{"compound": "clean 2×1-reconstructed Si(001) surface", "system": "band of the Si-As stretch of AsH2 bonded to Si (mixed with the motion of the slab's own bonds; one mode per cell) at the reacting site after the step AsH3(g) → AsH2* + H* (at the two atoms of one dimer (bare Si and bare Ge)), 2.4 nm² per periodic cell", "method": "r2SCAN+rVV10", "remark": "the product may have lower forms", "⟨d⟩ of the stretching bonds [Å]": 2.381, "Cartesian interatomic force constant along the bond [eV/Å²]": 8.2}
{"compound": "amorphous SiO2 surface with 4.1 OH groups per nm²", "system": "band of the Si-C stretch of CH2 bonded to C and Si (mixed with the skeletal bend at Si bonded to C, two Cl and O; one mode per cell) at the reacting site after the step O-H* + Si(nPr)Cl3 → O-Si(nPr)Cl2* + HCl, 1.5 nm² per periodic cell", "method": "DFT-PBEsol", "remark": "one small patch, and a learned potential made the glass; the product may have lower forms", "⟨d⟩ of the stretching bonds [Å]": 1.844}
{"compound": "β-Si3N4(0001) surface terminated with 6.0 NH2 and 6.0 NH per nm²", "system": "band of the antisymmetric N-C stretch of CH3 bonded to N (mixed with the skeletal bend at Si bonded to C and three N; 2 modes per cell) at the reacting site after the step N-H* + SiMe2(NMe2)2 → N-SiMe(NMe2)2* + CH4, 1.5 nm² per periodic cell", "method": "DFT-PBEsol", "remark": "the product may have lower forms", "⟨d⟩ of the stretching bonds [Å]": 1.444}